Simulation summary

crystal	case	method	remark	result	observed
Hf(0001)/tetragonal zirconia-structured HfO₂(101) stack	-	r²SCAN+rVV10	-	interfacial distance 1.19 angstrom	-
Nb₃Ge(100)/BeO(101̄0) junction	-	r²SCAN+rVV10	-	shortest interfacial contact distance 2.17 angstrom; interface dipole 0.31 eV	-
Mg₃La on α-Ga₂O₃(0001)	-	r²SCAN	-	interfacial energy per unit area (γ_int) -5.84 J/m²	-
YF₃(010)/Ga₂AsP(112) [zincblende (110)] junction	-	r²SCAN+rVV10 with HSE06 band edges	-	valence band offset Ev(YF₃) − Ev(Ga₂AsP) -5.69 eV; conduction band offset Ec(YF₃) − Ec(Ga₂AsP) 2.86 eV	-
AuSb2 on Ge(001)	-	r²SCAN with HSE06 band edges	this method failed its lab check	barrier height ΦBn 0.63 eV; barrier height ΦBp 0.03 eV	-
WRh₃ on AlSb(001)	-	r²SCAN	-	interfacial energy per unit area (γ_int) 0.16 J/m²	-
ScSi on Si(110), with segregated Ir	-	r²SCAN	-	interfacial energy per unit area (γ_int) 0.39 J/m²	-
Ta₃B₂(100)/Sr₂ZnN₂(110) junction	-	r²SCAN+rVV10	-	shortest interfacial contact distance 1.98 angstrom; interface dipole 2.05 eV	-
P-31m SrSb2O6(10-12) on Fd-3m Si(100)	-	r²SCAN+rVV10	-	work of interfacial separation 2.34 J/m²; shortest interfacial contact distance 1.64 angstrom; interface dipole -0.21 eV	-
Pnna SnWO4(010) on R-3m NaN3(01-12)	-	r²SCAN+rVV10	-	work of interfacial separation 0.20 J/m²; shortest interfacial contact distance 3.13 angstrom; interface dipole 0.44 eV	-
CeO₂(111)/YCuS₂(001) junction	-	r²SCAN+rVV10 with HSE06 band edges	-	valence band offset Ev(CeO₂) − Ev(YCuS₂) -0.95 eV; conduction band offset Ec(CeO₂) − Ec(YCuS₂) -0.13 eV	-
niobium substitution for titanium at the TiSi(111)/Si(001) interface	1.12×10¹⁴ cm⁻²	r²SCAN	an idealized interface; this method failed its lab check	energy of an interstitial in Si away from the interface, relative to the main interface site 3.73 eV; energy at the Ti site in the second atomic layer of TiSi relative to the main interface site 0.00 eV; E_rel (replacing Ti, TiSi atomic layer 3, ref. main interface site) 0.13 eV; energy at the Ti site in bulk TiSi relative to the main interface site 0.09 eV	-
Mn in place of Al, Ga or In at the interface of In0.5Al0.5P on In0.5Ga0.5P(001)	1.55×10¹⁴ per cm²	r²SCAN	-	impurity segregation energy (interface minus bulk In₀.₅Ga₀.₅P) 0.02 eV; impurity segregation energy (interface minus bulk In₀.₅Al₀.₅P) -0.10 eV; energy change on moving the impurity from the interior of In₀.₅Ga₀.₅P to the interior of In₀.₅Al₀.₅P 0.12 eV	-
BaSb₂O₆(101̄2)/Sc₂S₃(001) junction	-	r²SCAN+rVV10 with HSE06 band edges	-	valence band offset Ev(BaSb₂O₆) − Ev(Sc₂S₃) -2.36 eV; conduction band offset Ec(BaSb₂O₆) − Ec(Sc₂S₃) 0.58 eV	-
Zn₂PN₃(100)/cubic HfO₂(110) junction	-	r²SCAN+rVV10 with HSE06 band edges	-	valence band offset Ev(Zn₂PN₃) − Ev(HfO₂) 1.44 eV; conduction band offset Ec(Zn₂PN₃) − Ec(HfO₂) 0.22 eV	-
VSi₂ on CdS(101̄0)	-	r²SCAN	-	interfacial energy per unit area (γ_int) 1.63 J/m²	-
Rh₂P(110)/AlN(112̄0) Schottky contact	-	r²SCAN+rVV10 with HSE06 band edges	this method failed a lab check: a barrier's change between two metals on one substrate	barrier height ΦBn 3.18 eV; barrier height ΦBp 2.46 eV	-
InAlP (In fraction 0.5)/GaAs interface grown on GaAs(001)	-	HSE06 + spin-orbit coupling	-	conduction band offset Ec(GaAs) − Ec(In₀.₅Al₀.₅P) -0.136 eV; valence band offset Ev(In₀.₅Al₀.₅P) − Ev(GaAs) -0.759 eV; computed band gap Eg of In₀.₅Al₀.₅P 2.199 eV; computed band gap Eg of GaAs 1.304 eV	the interface of GaAs with In0.5Al0.5P: conduction band offset 0.31 eV (In0.5Al0.5P's edge is the higher), valence band offset 0.62 eV (GaAs's edge is the higher)
LaSb₅O₁₂(101̄4)/InGaAs₂(100) [zincblende (110)] junction	-	r²SCAN+rVV10	-	work of interfacial separation 0.69 J/m²; shortest interfacial contact distance 1.83 angstrom; interface dipole -0.35 eV	-
P-3m1 BaMg2Sb2(0001) on P4/nmm BaZrN2(001)	-	r²SCAN+rVV10	-	work of interfacial separation 1.16 J/m²; shortest interfacial contact distance 2.03 angstrom; interface dipole 2.71 eV	-
tetragonal GeO₂(110)/cubic HfO₂(110) junction	-	r²SCAN+rVV10	-	work of interfacial separation 1.68 J/m²; shortest interfacial contact distance 1.78 angstrom; interface dipole 2.92 eV	-
Os on SiGe(001)	-	r²SCAN	-	interfacial energy per unit area (γ_int) 1.51 J/m²	-
CoAl(110)/FePd(001) junction	-	r²SCAN+rVV10	-	work of interfacial separation 4.44 J/m²; shortest interfacial contact distance 2.26 angstrom; work function difference (CoAl minus FePd) 0.58 eV	-
TmMg(110)/NiPS₃(001) junction	-	r²SCAN+rVV10	-	shortest interfacial contact distance 2.34 angstrom; interface dipole -1.15 eV	-
Ir(111)/Al-terminated Ti₂AlC(0001) stack	-	r²SCAN+rVV10	-	interfacial distance 1.96 angstrom	-
Zr2Ga on c-BN(110)	-	r²SCAN	-	interfacial energy per unit area (γ_int) 2.18 J/m²	-
Hf5Ge3 on InGaP2(110)	-	r²SCAN with HSE06 band edges	this method failed its lab check	barrier height ΦBn 0.85 eV; barrier height ΦBp 0.89 eV	-
InGaSb₂(100) [zincblende (110)]/CdZnTe₂(100) [zincblende (110)] junction	-	r²SCAN+rVV10	not checked against measurements	valence band offset Ev(InGaSb₂) − Ev(CdZnTe₂) 0.68 eV; conduction band offset Ec(InGaSb₂) − Ec(CdZnTe₂) -0.58 eV	-
Pt(001)/rutile-structured SiO₂(110) stack	-	r²SCAN+rVV10	-	interfacial distance 1.87 angstrom	-
Cu(001)/SrO-terminated SrTiO₃(001) stack	-	r²SCAN+rVV10 with HSE06 band edges	-	barrier height ΦBn 0.55 eV	-
ScCu₂Ga on O-terminated diamond(001)	-	r²SCAN	-	interfacial energy per unit area (γ_int) -3.44 J/m²	-
Hf3Si2 on CdZnTe2(001)	-	r²SCAN	-	interfacial energy per unit area (γ_int) 0.46 J/m²	-